At the r2SCAN+U level, Na2MgMnF6 (P21/c) shows a magnitude of the Mg quadrupole coupling constant of 0.981 MHz, a highest nuclear quadrupole resonance frequency of magnesium of 0.282 MHz, a principal component of the electric field gradient at the manganese site of 0.88 ×10²¹ V/m², an EFG asymmetry parameter η at the Mn site of 0.61, a magnitude of the Mn quadrupole coupling constant of 7.03 MHz and a highest nuclear quadrupole resonance frequency of manganese of 1.98 MHz. At the DFT (r2SCAN) level, Zr3FeAl3Ge2 (P-62m) shows a magnitude of the Ge quadrupole coupling constant of 23.6 MHz and a highest nuclear quadrupole resonance frequency of germanium of 3.94 MHz.